Calculated properties

We ran DFT-r2SCAN on BaAu$_4$Si$_2$ [Cmmm] and found that its absorptive part of the interband relative permittivity at 0.5 eV is 32, its absorptive part of the interband relative permittivity at 0.75 eV is 21, its absorptive part of the interband relative permittivity at 1 eV is 15, its absorptive part of the interband relative permittivity at 1.25 eV is 14, its absorptive part of the interband relative permittivity at 1.5 eV is 16 and its absorptive part of the interband relative permittivity at 2 eV is 16.

When Mg14CoAlO16 [Pmmm] is calculated with r²SCAN+U, the mean Bader basin volume V$_{Bader}$ of Mg is 4.5 Å^3, the mean Bader basin volume V$_{Bader}$ of Co is 11.0 Å^3, the mean Bader basin volume V$_{Bader}$ of Al is 3.3 Å^3 and the mean Bader basin volume V$_{Bader}$ of O is 13.7 Å^3.

When La$_2$ScNi$_9$ [R$\bar{3}$m] is calculated with DFT-r2SCAN, the electric field gradient V$_{zz}$ at La is -5.75 ×10²¹ V/m², the La-site field-gradient asymmetry parameter is 0.00, the absolute value of eQV_zz/h at the lanthanum nucleus is 28.6 MHz, the highest La NQR frequency is 6.13 MHz, the electric field gradient V$_{zz}$ at Sc is 4.27 ×10²¹ V/m² and the Sc-site field-gradient asymmetry parameter is 0.00.

We ran DFT-r2SCAN on TaVIr2 [P4/mmm] and found that its slope of ln(magnetic moment) vs. ln(volume) is 2.65 and its modulus of hydrostatic compression is 290 GPa.

When Na$_2$Li$_2$SrBi$_2$ [R$\bar{3}$m] is calculated with r²SCAN+rVV10, the splitting of the top two valence bands is 0.00 eV.

We ran r²SCAN+rVV10 on Rb$_2$LuScS$_4$ [P$\bar{3}$m1] and found that its average net Bader charge per Rb atom is 0.79 e, its average net Bader charge per Lu atom is 1.99 e, its average net Bader charge per Sc atom is 1.90 e and its average net Bader charge per S atom is -1.37 e.

We ran DFT-r2SCAN on YSc$_2$IrO$_8$ [Cmmm] and found that its slope of ln(magnetic moment) vs. ln(volume) is 1.03 and its modulus of hydrostatic compression is 166 GPa.

We ran DFT-r2SCAN on Zr$_3$Mn$_2$Ag [P4/mmm] and found that its electron occupation of the 4d subshell per zirconium atom is 3.3, its occupied Zr 4d band center relative to the Fermi level is -1.75 eV, its electron occupation of the 3d subshell per manganese atom is 5.5, its occupied Mn 3d band center relative to the Fermi level is -2.88 eV, its electron occupation of the 4d subshell per silver atom is 9.7 and its occupied Ag 4d band center relative to the Fermi level is -5.28 eV.

When LaAl$_2$ [P6/mmm] is calculated with DFT-r2SCAN, the formation energy per atom is -0.51 eV/atom. In the lab, LaAl2 (Fd-3m) shows a formation enthalpy of -36 kcal/mol (298 K).

We ran DFT-r2SCAN on Sc6GaAs2Se3 [C2/m] and found that its Sc-3d N(E$_F$) per eV per Sc atom is 0.46, its Ga-4s N(E$_F$) per eV per Ga atom is 0.002, its Ga-4p N(E$_F$) per eV per Ga atom is 0.34, its As-4s N(E$_F$) per eV per As atom is 0.002, its As-4p N(E$_F$) per eV per As atom is 0.052 and its Se-4p N(E$_F$) per eV per Se atom is 0.050.

We ran r²SCAN+U on NiPtSbO$_6$ [P4$_2$nm] and found that its ρλ figure of merit along the worst transport axis is 174 ×10⁻¹⁶ Ω m² and its degree of transport spin polarisation is -97 %.

We ran r²SCAN+rVV10 on RbFePuS$_3$ [P2$_1$/m] and found that its occupied Pu 5f band center relative to the Fermi level is -0.98 eV, its electron occupation of the 3p subshell per sulfur atom is 4.7 and its occupied S 3p band center relative to the Fermi level is -3.35 eV.

We ran DFT-r2SCAN on Sr$_2$Pd$_2$Cu [C2/c] and found that its density of electronic states at ε$_F$ is 0.31 per eV per atom.

We ran DFT-r2SCAN on LaYNi$_2$Ge$_2$ [P$\bar{3}$m1] and found that its absorptive part of the interband relative permittivity at 0.5 eV is 60, its absorptive part of the interband relative permittivity at 0.75 eV is 46, its absorptive part of the interband relative permittivity at 1 eV is 31, its absorptive part of the interband relative permittivity at 1.25 eV is 28, its absorptive part of the interband relative permittivity at 1.5 eV is 18 and its absorptive part of the interband relative permittivity at 2 eV is 9.1.

When CrCo$_2$Zn [P4/mmm] is calculated with DFT-r2SCAN, the electron occupation of the 3d subshell per chromium atom is 5.2, the occupied Cr 3d band center relative to the Fermi level is -2.33 eV, the electron occupation of the 3d subshell per cobalt atom is 7.8, the occupied Co 3d band center relative to the Fermi level is -2.39 eV, the electron occupation of the 3d subshell per zinc atom is 10 and the occupied Zn 3d band center relative to the Fermi level is -7.29 eV.

We ran r²SCAN+rVV10 on Rb$_2$TiSe$_3$ [Cmcm] and found that its effective hole mass along the crystallographic c axis is 0.21 mₑ, its b-axis hole effective mass is 2.5 mₑ and its hole mass along the a-axis is 30 mₑ.